tetragonal CrB₄ (space group P4₂/mnm) by r²SCAN -> shear modulus 170 GPa, Young's modulus 427 GPa
rhombohedral KTaV₂O₈ (space group R3̄), ISPIN = 1 by r²SCAN -> bulk modulus 18 GPa
FeAsO4 (space group I41md) by r2SCANh -> net moment 0.00 μB per atom
monoclinic SrLaFe₂O₆ (space group Cm) by r2SCAN+U -> volume 11.8 Å³ per atom
rhombohedral Li₂GeAs (space group R3̄m) by PBEsol, harmonic -> lowest optical phonon at Γ (negative if imaginary) by PBEsol 15 cm⁻¹, highest phonon at Γ without the LO shift by PBEsol 393 cm⁻¹, lowest phonon among the waves that double the cell (negative if imaginary) by PBEsol -31 cm⁻¹, most imaginary phonon (negative, or 0 if there is none) by PBEsol -31 cm⁻¹, top of the phonon spectrum by PBEsol 425 cm⁻¹
CuSbF5 (space group P21) by r²SCAN -> volume 15.7 Å³ per atom
tetragonal Tm₅NiAl₂ (space group I4/mcm) by r²SCAN (remark: 4f moments left out; the magnetic order is undecided) -> largest atomic moment 0.08 μB, magnetisation 0.06 T, size of the spin polarisation at Fermi level 14 %, lead of parallel spins over the best other order 2 meV per magnetic atom
Y2Co17 (space group P63/mmc) by r²SCAN (remark: the magnetic order is undecided) -> net moment 1.50 μB per atom [expt.: saturation moment per atom 1.41 μB (hexagonal)]